DFT results

## HfZrO4 (space group Pc), Mg on Hf's site next to W on Hf's site, polar orthorhombic phase, Hf and Zr in alternate (001) planes, charge -2, spin 1, about C1 symmetry, nucleus: O with 1 W at 2.06 Å, 1 Hf at 2.13 Å and 1 Zr at 2.14 Å, 2.06 Å from the atom with the most spin
DD-PBE0 on HSE06 geometries results
isotropic ¹⁷O hyperfine constant A_iso: 2.19 MHz
anisotropic ¹⁷O hyperfine coupling constant b (A∥ = a + 2b): 2.21 MHz
¹⁷O quadrupolar coupling constant C_Q: 2.70 MHz
∫(ρ↑ − ρ↓) dV over the atom's Voronoi cell: 0.076 electrons

## initially clean AlN(10-10) after adsorption of 4.3 F atoms per nm², 0.93 nm² cell
r²SCAN+rVV10 results
remark: a rebuilt layer, which a real surface needn't reach
number of broken back bonds per cell: 4

## clean rutile GeO2 (110) surface, ordered monolayer of the thiol C6H6S (R-SH → RS* + H*, R = phenyl, H* on a surface anion), 2.8 molecules per nm², 1 per cell
BEEF-vdW on rev-vdW-DF2 geometries results
remark: not checked against measurements; sensitive to the slab's thickness
per-molecule reaction energy ΔE_r (from the uncoated surface and gaseous reactant, ΔE_r < 0 favorable): -1.29 eV

## reaction NiCp(NO)* → Ni(cyclo[CCHCHCHCH])(NO)* + H* on Ni/Si-terminated NiSi(111) precovered with 5.2 CH3 per nm², 1.16 nm² cell
RPBE//rev-vdW-DF2 results
remark: the layer rearranges into a higher form than its reference, and a lower one may exist; an adsorbed state may be short-lived; the barrier may be too high, as the path starts above the reactants' lowest state; the reactant is unbound in this method, so this means little
barrier height from the adsorbed reactant to the transition state: 1.77 eV

## gas-phase oxygen transfer Cu(acac) + N2O → CuO(acac) + N2, acac: acetylacetonate
PBE0-D3(BJ)//ωB97X-D3(BJ) results
remark: the same calculation in ωB97M-V missed its lab check on activation energies; a far lower saddle may exist
enthalpy change from the isolated reactants to the transition state of step 2 of 2 on the S = 1 surface at 298 K: 77.4 kJ/mol

## bare W(110), one impact of a neutral 25 eV Xe atom, incident along the normal, aimed at a point 0.1 Å from the highest W atom, on a line that passes 0.10 Å from W at the top and 1.48 Å from W 2.1 Å below the top, slab at 0 K, depths below the host's highest atom, negative above it
r²SCAN molecular dynamics results
remark: one trajectory, not a mean
E_kin of the slab at 76.6 fs: 13.60 eV
E_kin of the slab at 111.5 fs: 9.63 eV
E_kin of the slab at 147.4 fs: 6.85 eV
E_kin of the slab at 183.4 fs: 5.25 eV
E_kin of the slab at 225.4 fs: 8.62 eV
E_kin of the slab at 393.4 fs: 6.51 eV

## non-crystalline In–Ga–Zn oxide with [In]:[Ga]:[Zn] = 2:1:2, H atom (neighbours Zn at 1.65 Å (which has 3 O), Zn at 1.67 Å (3 O); nearest O at 2.63 and 2.78 Å) at an O vacancy holding one H (charge +1; as H on metal; the missing O was bonded to 1 Ga and 3 Zn; nearest metals Zn at 2.0 Å, Zn at 2.2 Å, Ga at 2.3 Å, Zn at 2.7 Å and Zn at 3.3 Å)
HSE06 on r²SCAN geometries results
remark: such values missed their lab check, which had only other elements; a learned potential made the glass
NQCC C_Q for ²H: 0.081 MHz
EFG asymmetry parameter η: 0.23

## reaction ScCp2Cl* → ScCp2* + Cl* on Al/Sc-terminated Al3Sc(111) precovered with 15.3 Al per nm², 2.03 nm² cell
RPBE//rev-vdW-DF2 results
remark: the surface itself rearranges; the layer rearranges into a higher form than its reference, and a lower one may exist; only an estimate, as no saddle converged
barrier height from the adsorbed reactant to the transition state: 0.94 eV
apparent activation energy relative to the gas-phase reactant: 0.45 eV

## Ni at the (11-24)[1-100] symmetric tilt grain boundary of hcp Ru, most stable site, one solute atom per 0.65 nm²
r2SCAN results
shortest Ni-Ru distance from the solute: 2.31 Å
Bader charge of the Ni solute: -0.02 e
Hirshfeld magnetic moment on the Ni solute atom: 0.00 Bohr magnetons
Voronoi atomic volume of segregated Ni: 13.6 Å³

## (110) surface of aluminum, initially bare, with 13.3 oxygen atoms added per square nanometer, recoil ejection of O from the surface, kick along the outward normal to the O atom, which has 2 O-Al bonds to the surface and is outermost, 0.90 nm² cell at 0 K
RPBE on r²SCAN geometries results
remark: the same calculation in r2SCAN missed its lab check on differences between elements' cohesive energies
unrelaxed removal energy of neutral O (all atoms fixed): 8.41 eV

## wurtzite gallium(III) nitride (space group P63mc), complex of a calcium atom occupying a gallium lattice site and a scandium atom occupying a gallium lattice site (Ca_Ga–Sc_Ga), charge +1, spin 1, about Cs symmetry, nucleus: N with 4 Ga at 1.93 to 1.96 Å, 2.89 Å from the atom with the most spin, mean of 2 alike
DD-PBE0 on HSE06 geometries results
isotropic part of the nitrogen-14 hyperfine tensor: 1.68 MHz
dipolar hyperfine coupling T of ¹⁴N (A∥ = A_iso + 2T): 2.03 MHz
¹⁴N quadrupole coupling constant e²qQ/h: 0.37 MHz
∫(ρ↑ − ρ↓) dV over the atom's Voronoi cell: 0.073 electrons

## α-AlF3(01-12) at the hexacoordinated surface site, reaction Al* + 3 F* + 2 Zn(C2H5)2(g) → Al vacancy + AlF(C2H5)2(g) + 2 ZnF(C2H5)(g) at a top Al atom (originally bonded to 6 F), 1.92 nm² cell
ωB97M-V//r²SCAN+rVV10 results
remark: r2SCAN+rVV10 missed its lab check on which materials etch
overall ΔE per removed atom: 6.88 eV

## the transition state of the gas-phase abstraction Al(CH3CH(CH3)O)(CH3)2 + Br → Al(CH3CH(CH3)O)(CH2)(CH3) + HBr, doublet path
ωB97X-D3(BJ) results
magnitude of ν_imag: 158 cm⁻¹
d(Al–Br) of the additional bond between the reactants: 2.95 Å
Mayer bond order for the additional inter-reactant Al-Br bond: 0.22
sum of Hirshfeld atomic charges Σq over the fragment from reactant 1: -0.02 e
total spin population on the atoms of the first reactant: 0.93

## SiO2 model cluster Si(OH)2F-OSi(OH)3 at the second transition state of its silicon–oxygen bond scission by H3PO4 in aqueous medium, no further explicit waters, etchant at 1 mol/L, associative path; at this point: H transfer
B3LYP-D4/C-PCM results
length of the Si–O bond to the leaving group: 1.832 Å
magnitude of the imaginary frequency ν‡: 639 cm⁻¹

## α-cristobalite SiO2(101) with 4.9 single silanols per nm², band of the Si-O stretch of OH bonded to Ga and Si (mixed with the Si-O stretch of OH bonded to Hf and Si; one mode per cell) at the reacting site after the step Ga-O-H* + HfCl4 → Ga-O-HfCl3* + HCl (earlier: GaMe3 binds at O-H and loses Me as CH4, then H2O replaces the grafted group's Me with OH, releasing CH4 (twice)), 1.6 nm² cell
rev-vdW-DF2 results
remark: the product may have lower forms
bond length averaged over the stretching bonds: 1.688 Å

## diamond cubic silicon (space group Fd-3m), complex of a tin substitutional and nickel in an interstitial position (Sn_Si–Ni_i), net spin 1 μB at charge +1 and 0 μB at charge 0
DD-r²SCAN + one-dimensional multiphonon theory with HSE06 coupling results
remark: the pair isn't bound at some charges; from an extrapolated curve; such values missed their lab check badly, and real capture can be far faster
direct MPE hole capture cross section at 300 K (initial charge 0): 1.6e-14 cm²